Calculated properties

We ran HSEsol on strontium hydride iodide (SrHI) (space group No. 129) and found that its theoretical lowest direct bandgap is 4.06 eV, its theoretical energy gap including spin-orbit interaction is 3.83 eV, its volumetric mass density is 4.67 g/cm³ and its energy relative to competing phases is -41 meV per atom. Experiment gives SrHI (P4/nmm) a density of 4.43 g/cm³ (PbClF type, 298 K).

We ran r2SCAN meta-GGA on Ca4Ir (space group No. 227) and found that its magnetic moment is 0.00 μB per atom.

We ran DFT (PBE) on Mn2Fe8Co7B2 (space group Cmmm) and found that its maximum atomic magnetic moment μ_max is 2.81 μB, its saturation magnetic polarisation Js is 2.10 T, its Fermi-level spin polarization magnitude is 41 % and its ferromagnetic stabilization energy relative to the lowest competing magnetic order is 71 meV per magnetic atom.

When InMgTm (space group No. 189) is calculated with DFT (PBE) (remark: 4f moments left out), the magnetic moment is 0.00 μB per atom.

We ran r2SCAN meta-GGA on hafnium nitride (HfN) (space group No. 194) and found that its modulus of rigidity (G) is 190 GPa and its elastic modulus is 464 GPa. Experimentally, HfN (cubic, Fm-3m) has a shear modulus of 202 GPa. Experimentally, HfN (rock salt, Fm-3m) has a Young's modulus of 411 GPa.

When vanadium tetraphosphide (VP4) (space group No. 15) is calculated with r2SCAN+rVV10, the volumetric mass density is 3.55 g/cm³, the energy relative to competing phases is -44 meV per atom and the E_coh is 4.28 eV/atom.

We ran HSE06 hybrid DFT on CsSrThF7 (space group Amm2) and found that its theoretical energy gap is 7.73 eV.

We ran HSE06+D3 on SrGeOTeS (space group P212121) and found that its theoretical energy gap is 2.97 eV.